rev-vdW-DF2 run on SiH3N(CH3)2 adsorbed on Si-terminated C54-TiSi2(111) precovered with 5.9 I per nm², 1.36 nm² cell (remark: an adsorbed state may be short-lived; the layer has a lower arrangement that the search missed) finished: length of the C–N bond in the adsorbed state = 1.45 Å, length of the N–Si bond in the adsorbed state = 1.72 Å, d_max(Si-H) within the adsorbate = 1.54 Å